1. rhombohedral Co₉ZrSc₂ (R3̄m, #166), (011̄5)-oriented surface: r2SCAN meta-GGA E_surf 2.24 J m⁻²
2. hexagonal Pt₆TaHf (P6₃/mmc, #194): r2SCAN meta-GGA net magnetic moment μ 0.00 Bohr magnetons per atom
3. tetragonal ZnCdS₂ (P4̄m2, #115): a fit to the RPA's screening (on r²SCAN's bands) range-separation parameter 1.25 Å⁻¹
4. orthorhombic InZnAsTe (I2₁2₁2₁, #24): r2SCAN meta-GGA K0 52 GPa
5. cubic Ga₈SbP₇ (F4̄3m, #216): r2SCAN meta-GGA ε_elec from r2SCAN 10.06
6. chalcopyrite ZnGeP₂: Kwant, on bands from HSE06 with spin-orbit coupling (remark: or less, for an indirect gap, without phonons) forward peak current density of the tunnel junction -6 log₁₀ of A/cm²
7. orthorhombic AuNaO₂ (Cmcm, #63): the Bethe-Salpeter equation for an X-ray absorption spectrum (on r²SCAN's bands) X-ray absorption cross section at the first maximum of the oxygen K edge from the Bethe–Salpeter equation 3.53 Mb
8. tetragonal ZnCN₂ (I4̄2d, #122): HSE06 hybrid DFT n-type Fermi surface complexity factor Nv*K* from HSE06 1, me* (HSE06, lightest direction) 0.76 m_e, HSE06 electron effective mass along the heaviest direction 0.87 m_e, minimum same-k energy spacing from the lowest conduction band to the next near the conduction band minimum in HSE06 0.82 eV, assured electron Fermi-surface complexity factor Nv*K* at the HSE06 level 1, assured electron density-of-states effective mass (HSE06) 0.78 m_e
9. K2TeO3 (P-3): Meep, on r²SCAN with the gap of HSE06 metalens zone efficiency at 365 nm 36.9 %
10. Ti8C2N3 (R-3m), spin-orbit: if heavy: r²SCAN with the coupling to phonons γ (r2SCAN, with SOC correction if any) 19.34 mJ/(mol K²)
11. orthorhombic Zr₂MgO₅ (Cmcm, #63): HSE06 hybrid DFT V/N 13.4 A^3/atom
12. trigonal Pt₂Rh₇ (P3̄1m, #162): rev-vdW-DF2 V/N 14.2 A^3/atom